First-principles data

Formula; System; Method; Remark; Interatomic distance in the O–O bond [Å]; Largest harmonic vibrational wavenumber with only the defect atoms free to move [cm⁻¹]; Mean Bader atomic charge QB of the specified O atoms [e]
interstitial O2 in a-In2O3; charge -2, as a peroxide ion, with O bonded to In at 2.16 Å, In at 2.22 Å, In at 2.62 Å, and O bonded to In at 2.20 Å, In at 2.23 Å; r²SCAN; a learned potential made the glass; 1.472; 864; -0.70
interstitial O2 in an amorphous In–Ga–Zn oxide with atomic ratio In:Ga:Zn = 3:1:2; charge -2, as a peroxide ion, with O bonded to In at 2.41 Å, In at 2.51 Å, In at 2.54 Å, and O bonded to Ga at 2.03 Å, Zn at 2.09 Å, In at 2.29 Å; r²SCAN; a learned potential made the glass; 1.489; 840; -0.72
O2 as a molecular interstitial in an amorphous oxide with cation composition In:Ga = 2:1; charge 0, as a triplet O2 molecule, with O bonded to no metal, and O bonded to In at 2.62 Å; r²SCAN; a learned potential made the glass; 1.225; 1435; -0.14
O2 as a molecular interstitial in an amorphous oxide with cation composition In:Zn = 1:1; q = 0, O2 (triplet), no M–O bonds (M = metal); r²SCAN; a learned potential made the glass; 1.218; 1475; -0.10